Simulation summary

optB88-vdW on rev-vdW-DF2 geometries run on unmodified silver (111), ordered monolayer of the amine C10H6F17N (R-NH2 → RNH2*, R = 1H,1H,2H,2H-perfluorodecyl), grafting density 3.47 molecules/nm², 1 per simulation cell (remark: not checked against measurements; noisy by about 0.05 eV) finished: work function of the uncoated surface = 4.77 eV
BEEF-vdW on rev-vdW-DF2 geometries run on uncoated θ-TaN(0001) whose outermost layer is Ta, ordered monolayer of the phosphonic acid C18H39O3P (R-PO(OH)2 → RPO3H* + ½ H2, R = octadecyl), grafting density 3.36 molecules/nm², 1 per simulation cell (remark: not checked against measurements) finished: work function of the uncoated surface = 5.25 eV
r2SCAN+rVV10 on rev-vdW-DF2 geometries run on clean β-Mo₂N (001) surface, ordered monolayer of the thiol C12H26S (R-SH → RS* + ½ H2, R = dodecyl), grafting density 3.69 molecules/nm², 2 per simulation cell (remark: not checked against measurements; r2SCAN+rVV10's magnetism here may be an artefact) finished: work function of the uncoated surface = 3.80 eV
optB88-vdW on rev-vdW-DF2 geometries run on bare CoSi2(111), ending in a Si-Co-Si trilayer, ordered monolayer of the amine C10H6F17N (R-NH2 → RNH2*, R = 1H,1H,2H,2H-perfluorodecyl), grafting density 2.73 molecules/nm², 1 per simulation cell (remark: not checked against measurements; noisy by about 0.05 eV) finished: work function of the uncoated surface = 5.31 eV
optB88-vdW on rev-vdW-DF2 geometries run on bare Ir(111), ordered monolayer of the phosphonic acid C6H2F5O3P (R-PO(OH)2 → RPO3H* + ½ H2, R = pentafluorophenyl), 2.62 molecules per nm², 1 per cell (remark: not checked against measurements; noisy by about 0.05 eV) finished: work function of the uncoated surface = 5.77 eV
optB88-vdW on rev-vdW-DF2 geometries run on unmodified platinum (111), ordered monolayer of the carboxylic acid C12H25NO2 (R-COOH → RCOO* + ½ H2, R = 11-aminoundecyl), grafting density 4.28 molecules/nm², 2 per simulation cell (remark: not checked against measurements; noisy by about 0.05 eV) finished: work function of the uncoated surface = 5.99 eV
optB88-vdW on rev-vdW-DF2 geometries run on bare WC(0001), ending in W, ordered monolayer of the phosphonic acid C12H27O3P (R-PO(OH)2 → RPO3H* + ½ H2, R = dodecyl), grafting density 3.9 molecules/nm², 2 per simulation cell (remark: not checked against measurements; noisy by about 0.05 eV) finished: work function of the uncoated surface = 5.10 eV
optB88-vdW on rev-vdW-DF2 geometries run on bare tetragonal W₂N(001), of the β-Mo₂N type, ordered monolayer of the amine C4H11N (R-NH2 → RNH2*, R = butyl), grafting density 3.64 molecules/nm², 2 per simulation cell (remark: not checked against measurements; noisy by about 0.05 eV) finished: work function of the uncoated surface = 4.23 eV
r2SCAN+rVV10 on rev-vdW-DF2 geometries run on bare RuAl(110), ordered monolayer of the phosphonic acid C8H19O3P (R-PO(OH)2 → RPO3* + H2, R = octyl), 3.19 molecules per nm², 2 per cell (remark: not checked against measurements; r2SCAN+rVV10's magnetism here may be an artefact) finished: work function of the uncoated surface = 4.82 eV
optB88-vdW on rev-vdW-DF2 geometries run on unmodified nickel (111), ordered monolayer of the phosphonic acid C18H39O3P (R-PO(OH)2 → RPO3H* + ½ H2, R = octadecyl), grafting density 3.85 molecules/nm², 1 per simulation cell (remark: not checked against measurements; noisy by about 0.05 eV) finished: work function of the uncoated surface = 5.39 eV
r2SCAN+rVV10 on rev-vdW-DF2 geometries run on unmodified aluminum (111), ordered monolayer of the phosphonic acid C8H19O3P (R-PO(OH)2 → RPO3* + H2, R = octyl), grafting density 4.15 molecules/nm², 2 per simulation cell (remark: not checked against measurements) finished: work function of the uncoated surface = 4.15 eV
optB88-vdW on rev-vdW-DF2 geometries run on bare Rh(111), ordered monolayer of the carboxylic acid C11H5F17O2 (R-COOH → RCOO* + ½ H2, R = 1H,1H,2H,2H-perfluorodecyl), 2.3 molecules per nm², 1 per cell (remark: not checked against measurements; noisy by about 0.05 eV) finished: work function of the uncoated surface = 5.47 eV
optB88-vdW on rev-vdW-DF2 geometries run on bare Cu(100), ordered monolayer of the carboxylic acid C7H5F9O2 (R-COOH → RCOO* + ½ H2, R = 1H,1H,2H,2H-perfluorohexyl), 3.16 molecules per nm², 1 per cell (remark: not checked against measurements; noisy by about 0.05 eV) finished: work function of the uncoated surface = 4.87 eV